Computed values

At the HSE06 on r²SCAN geometries level, a Ga atom (bonded to 4 O; 3.43 Å from the defect) at interstitial H (charge -1; as H on metal; nearest metals In at 1.8 Å, In at 2.6 Å, In at 3.2 Å, In at 3.4 Å and Ga at 3.4 Å) in amorphous multicomponent oxide with In, Ga and Zn cations in a mole ratio of 1:2:1 (remark: such values missed their lab check; a learned potential made the glass; usually not the lowest form at this charge) shows a C_Q(⁷¹Ga) of -14.3 MHz.
According to transition-state theory on RPBE//r²SCAN+rVV10, the reaction O-H* + O-ZnEt* → (O)2Zn* + C2H6 (later ligand exchange; following O-H* + ZnEt2 → O-ZnEt* + C2H6; the grafted Zn is bonded to one O and one OH of the surface) on hydroxylated monoclinic HfO₂(1̄11) with 2.3×10¹⁴ cm⁻² terminal and 2.3×10¹⁴ cm⁻² bridging OH groups (1.31 nm² cell) (remark: r2SCAN+rVV10 missed its lab check on barriers) has a base-10 logarithm of the barrier-crossing rate constant in s⁻¹ at 100 °C of -10.9, a base-10 logarithm of the barrier-crossing rate constant in s⁻¹ at 200 °C of -6.0, a base-10 logarithm of the barrier-crossing rate constant in s⁻¹ at 300 °C of -2.8 and a base-10 logarithm of the barrier-crossing rate constant in s⁻¹ at 400 °C of -0.5.
At the PBE0-D3(BJ)//ωB97X-D3(BJ) level, the gas-phase reaction between SnCl₄ and atomic H yielding SnCl₃ and HCl by abstraction shows a ΔH of reaction at 298 K of -83.5 kJ mol⁻¹.
According to r²SCAN+rVV10, one Ru adatom on free-standing monolayer 1H-MoS₂ with two S vacancies, one per face at the closest possible separation, under 6% biaxial tensile strain (where it lands, in a periodic sheet of 79 atoms) (remark: the spin state depends on the k-mesh) has a HOMO energy relative to the vacuum level on the atom's side of -5.78 eV and a lowest unoccupied molecular orbital (LUMO) energy with respect to the vacuum on the atom's side of the sheet of -5.68 eV.
At the PBEsol level, perovskite-structured BaTiO₃ ((001) film at -2% biaxial strain, space group P4mm, pseudocubic axes a ≤ b) (remark: the same calculation in PBEsol on the r2SCAN+rVV10 structure missed its lab check) shows a high-frequency dielectric constant along a of 6.34, a relative permittivity at optical frequencies for E ∥ b of 6.34 and a high-frequency relative permittivity parallel to the c axis of 5.47.
At the ωB97X-D3(BJ) level, gaseous MoCp2F (name: bis(cyclopentadienyl)fluoromolybdenum) shows a minimum center–ligand bond length r(Mo–C) of 2.259 Å, a maximum Mo–C distance (central atom to ligand) of 2.327 Å, an interatomic distance d(Mo-F) of 1.958 Å, a Cnt–Mo–Cnt angle (Cnt = cyclopentadienyl centroid) of 145 degrees and a θ(Cp-Mo-F) of 108 degrees.
According to ωB97M-V/SMD//B3LYP-D4 with no outer waters, the half-reaction [Mn(OH)₂(H₂O)₄]⁺(aq) + H⁺(aq) + e⁻ → [Mn(OH)(H₂O)₅]⁺(aq) (remark: this method missed its lab check; the method's mean absolute error on like measurements is 0.49 V) has an E° vs SHE of 1.18 V.
According to B2GP-PLYP-D3(BJ)//ωB97X-D3(BJ), the gas-phase ion-pair formation e⁻ + Si(vinyl)F → SiF⁺ + C2H3⁻ + e⁻ (remark: not checked against measurements) has a thermochemical reaction threshold ΔE(0 K) of 10.38 eV.
At the HSE06 level, a vacant O site in a metal–insulator–metal structure of orthorhombic Hf₀.₅Zr₀.₅O₂ and (111)-oriented TiN electrodes with 5.6 extra O atoms per square nanometer (4.1 Å from the electrode's outer plane at interface 1, in the orthorhombic Hf0.5Zr0.5O2, at a site bonded to 2 Hf + 2 Zr, 6.3×10¹³ per cm²) (remark: one site in one model; includes a false magnetism of the electrode; far spins add noise; not checked against measurements) shows an E_f at the electrode's E_F (O₂ molecule reference) of 5.99 eV, an energy to transfer this site's O into an inner interstitial site of the electrode (negative if energetically favourable) of 7.08 eV, an energy change on transferring O from this site to a pre-existing N vacancy in the gate metal (negative if favorable) of 1.54 eV and a segregation energy of this site's O to the nearer interface (negative = segregation favored) of 1.60 eV.
According to r²SCAN+rVV10, a neutral Ga atom on Si's site in unpassivated, adsorbate-free Si(001) surface, 2×1 (2.36 nm² cell) (remark: this method missed its lab check; may include the trapping of the dopant's carrier) has a segregation energy from layer 9 to the surface layer, negative if favorable of -1.23 eV, a second-layer (first subsurface layer) segregation energy, referenced to the ninth layer, negative if favourable of -0.59 eV, a segregation energy from the ninth to the third atomic layer (between the dimer rows), negative if favourable of -0.43 eV, a segregation energy from layer 9 to layer 3 (beneath a dimer row), negative if favorable of -0.64 eV, a segregation energy from the ninth to the fourth atomic layer (between the dimer rows), negative if favourable of -0.28 eV and a segregation energy to the 6th atomic layer from the 9th (negative = energetically favored) of -0.09 eV.
According to r2SCAN, a missing Si atom in sinoite (disilicon dinitride oxide) (net spin 1 μB at charge -1 and 0 μB at charge -2, in a metastable form at charge -1) (remark: one charge is never the lowest (negative U); this method missed its lab check) has a charge-state transition level (2-/-) referenced to the VBM of 1.60 eV and a charge-state transition level (2-/-) under the CBM of 4.03 eV.
At the r2SCAN level, a Ga atom (bonded to 4 O at 1.79 to 1.91 Å) in amorphous multicomponent oxide with In, Ga and Zn cations in a mole ratio of 1:1:4 (defect-free, quenched sample 4) (remark: such values missed their lab check; a learned potential made the glass) shows a C_Q(⁷¹Ga) of 18.8 MHz and an asymmetry parameter η of the electric field gradient tensor of 0.87.